With r2SCAN, we obtain for defect chalcopyrite ZnGa2Te4 a shear modulus of 22 GPa and a modulus of elasticity of 55 GPa.

Calculations on Tb3ThN4 (Cmmm, no. 65) with r2SCAN yield a shear modulus of 114 GPa and a modulus of elasticity of 280 GPa.

Calculations on Na4Ca2MgSi2N6 (C2/m, no. 12) with r2SCAN yield a shear modulus of 57 GPa and a modulus of elasticity of 143 GPa.

Calculations on Cd4ZnO5 (I-4) with r2SCAN yield a shear modulus of 19 GPa and a modulus of elasticity of 55 GPa.

Calculations on Ba2TeI2 (P-3m1) with r2SCAN+rVV10 yield a shear modulus of 8 GPa and a modulus of elasticity of 20 GPa.

Calculations on Li4Sn2H (Cmmm) with r2SCAN yield a shear modulus of 29 GPa and a modulus of elasticity of 67 GPa.

Calculations on Hf3SnO8 (P2, no. 3) with r2SCAN yield a shear modulus of 82 GPa and a modulus of elasticity of 216 GPa.

Calculations on ScPt2 (I41/amd, no. 141) with r2SCAN yield a shear modulus of 83 GPa and a modulus of elasticity of 217 GPa.

With r2SCAN, we obtain for La2I3Cl3 (P-6) a shear modulus of 15 GPa and a modulus of elasticity of 39 GPa.

Calculations on Mn5Fe2 (C2/c) with r2SCAN yield a shear modulus of 40 GPa and a modulus of elasticity of 106 GPa.

With r2SCAN, we obtain for CeV2O5 (Cmcm, no. 63) a shear modulus of 74 GPa and a modulus of elasticity of 191 GPa.

With r2SCAN, we obtain for Sc2CoGe2 (C2/m) a shear modulus of 69 GPa and a modulus of elasticity of 171 GPa.

With r2SCAN, we obtain for antiperovskite La3InO (Pm-3m) a shear modulus of 40 GPa and a modulus of elasticity of 100 GPa.

With r2SCAN+rVV10, we obtain for CsNbCl6 (C2/c, no. 15) a shear modulus of 9 GPa and a modulus of elasticity of 21 GPa.

Calculations on AlSiS (R-3m, no. 166) with r2SCAN+D4 yield a shear modulus of 26 GPa and a modulus of elasticity of 64 GPa.

Calculations on Fe2NiAl (F-43m, no. 216) with r2SCAN yield a shear modulus of 100 GPa and a modulus of elasticity of 253 GPa.

With r2SCAN, we obtain for MnNi4Zn3 (I4/mmm, no. 139) a shear modulus of 49 GPa and a modulus of elasticity of 135 GPa.

Calculations on Tl2Ni3F8 (R-3m) with r2SCAN+U yield a shear modulus of 14 GPa and a modulus of elasticity of 36 GPa.

Calculations on TiAl3-type TaGa3 with r2SCAN yield a shear modulus of 94 GPa and a modulus of elasticity of 231 GPa.

Calculations on Zr5Sn3 (P63/mcm) with r2SCAN+rVV10 yield a shear modulus of 61 GPa and a modulus of elasticity of 155 GPa.

Calculations on CuCdAlTe3 (Cc) with r2SCAN yield a shear modulus of 21 GPa and a modulus of elasticity of 56 GPa.

Calculations on Mg4CdS5 (I-4m2, no. 119) with r2SCAN yield a shear modulus of 20 GPa and a modulus of elasticity of 54 GPa.

Calculations on Hf3AlC4 (Pm-3m, no. 221) with r2SCAN yield a shear modulus of 152 GPa and a modulus of elasticity of 373 GPa.

With r2SCAN+rVV10, we obtain for Ga4Bi3As (P-43m, no. 215) a shear modulus of 27 GPa and a modulus of elasticity of 69 GPa.